Simulation summary

DFT (r2SCAN) predicts that a sulfur atom occupying a selenium lattice site (S_Se) in tetragonal Pd5InSe (P4/mmm) (on 1 of 4 sublattice sites) has a substitution energy of -0.05 eV. PET-OMAD-S (machine-learned potential) predicts that a boron atom occupying a carbon lattice site (B_C) (site 3 of 3) in monoclinic Ta3Mo5C4N4 (Cm) (on 1 of 8 sublattice sites) has a substitution energy of 0.54 eV. hybrid DFT (HSE06) gives a hydrogen atom occupying an oxygen lattice site (H_O) (6-fold site) in T′-phase La2CuO4 (on 1 of 20 sublattice sites) a substitution energy of 1.55 eV. BLYP gives an iridium atom occupying a copper lattice site (Ir_Cu) in cubic CuBC4N4 (P-43m) (on 1 of 4 sublattice sites) (remark: doubtful: it includes the strain energy of another functional's geometry) a substitution energy of 1.54 eV. DFT (PBEsol) predicts that a nickel atom occupying a cobalt lattice site (Ni_Co) in tetragonal YCoGa5 (P4/mmm) (on 1 of 4 sublattice sites) has a substitution energy of 0.07 eV. DFT (PBEsol) predicts that an yttrium atom occupying a barium lattice site (Y_Ba) in rhombohedral NaBa3RuO6 (R-3c) (on 1 of 12 sublattice sites) (remark: not the ground state) has a substitution energy of -1.33 eV. DFT (r2SCAN) gives a gallium atom occupying a mercury lattice site (Ga_Hg) (next to 4 Te) in orthorhombic CdHg2STe2 (Imm2) (on 1 of 10 sublattice sites) a substitution energy of 0.00 eV. LAK predicts that Sn substituting for In in Ag4InBi (F-43m) (1 in 4) (remark: doubtful: it includes the strain energy of another functional's geometry) has a substitution energy of 0.41 eV. mBEEF predicts that a silver atom occupying a ruthenium lattice site (Ag_Ru) in tetragonal Ru2Al3 (I4/mmm) (on 1 of 10 sublattice sites) (remark: doubtful: it includes the strain energy of another functional's geometry) has a substitution energy of 1.72 eV. DFT-LDA gives a boron atom occupying an oxygen lattice site (B_O) in trigonal Ti6CO2 (P-31m) (on 1 of 6 sublattice sites) (remark: doubtful: it includes the strain energy of another functional's geometry) a substitution energy of 5.82 eV. rev-vdW-DF2 gives a lead atom occupying a silicon lattice site (Pb_Si) (4-fold site) in orthorhombic La2TiRh4Si3 (C222) (on 1 of 9 sublattice sites) (remark: doubtful: it includes the strain energy of another functional's geometry) a substitution energy of 1.83 eV. PET-MAD-S 1.6 (machine-learned potential) gives an iodine atom occupying a selenium lattice site (I_Se) in tetragonal CdZn4S4Se (I-4m2) (on 1 of 5 sublattice sites) a substitution energy of 0.92 eV. DFT (r2SCAN) predicts that a cadmium atom occupying a copper lattice site (Cd_Cu) in 2H-YCuO2 (on 1 of 8 sublattice sites) has a substitution energy of 1.37 eV. r2SCAN+SOC predicts that a zirconium atom occupying a scandium lattice site (Zr_Sc) (site 3 of 4) in trigonal YSc4InN6 (P3m1) (on 1 of 12 sublattice sites) has a substitution energy of -0.11 eV. SCAN+rVV10 gives a lead atom occupying an antimony lattice site (Pb_Sb) in tetragonal CoNi2Sb (P4/mmm) (on 1 of 8 sublattice sites) (remark: doubtful: it includes the strain energy of another functional's geometry) a substitution energy of 1.42 eV. PET-OMat-S (machine-learned potential) gives a silicon atom occupying a carbon lattice site (Si_C) (next to 2 Nb, 3 Ta and 1 Ti) in triclinic Ta3Nb2TiC6 (P-1) (on 1 of 12 sublattice sites) a substitution energy of 2.94 eV. MACE-MPA-0 (machine-learned potential) gives an arsenic atom occupying a nitrogen lattice site (As_N) (site 2 of 3) in orthorhombic Ba2VN3 (Cmce) (on 1 of 12 sublattice sites) a substitution energy of 1.03 eV. DFT (r2SCAN) gives a tin atom occupying a gallium lattice site (Sn_Ga) in tetragonal Sr3Ir4Ga4 (I-42m) (on 1 of 12 sublattice sites) a substitution energy of 0.26 eV. AM05 gives Mn substituting for Mg (next to 12 Mg) in Mg14CuBi (P-6m2) (1 in 28) (remark: doubtful: it includes the strain energy of another functional's geometry) a substitution energy of 0.93 eV. r2SCAN+D3(BJ) gives a copper atom occupying a silver lattice site (Cu_Ag) (site 2 of 2) in monoclinic Sc3PdAg3O8 (C2/m) (on 1 of 6 sublattice sites) a substitution energy of -0.19 eV. PET-OMat-S (machine-learned potential) gives a bismuth atom occupying a tellurium lattice site (Bi_Te) in monoclinic Cu2CdSiS2Te2 (C2) (on 1 of 8 sublattice sites) a substitution energy of 1.29 eV. PET-OMAD-S (machine-learned potential) gives Mg substituting for Zn (11-fold site) in LaPt4Zn6 (P-6m2) (1 in 18) a substitution energy of -0.43 eV. hybrid DFT (HSE06) predicts that a germanium atom occupying a niobium lattice site (Ge_Nb) in fergusonite LaNbO4 (C2/c) (on 1 of 4 sublattice sites) has a substitution energy of 6.79 eV. DFT (PBEsol) predicts that substitutional manganese (Mn_Ag) in hcp Ag (P6_3/mmc) (on 1 of 36 sublattice sites) (remark: doubtful) has a substitution energy of 0.77 eV.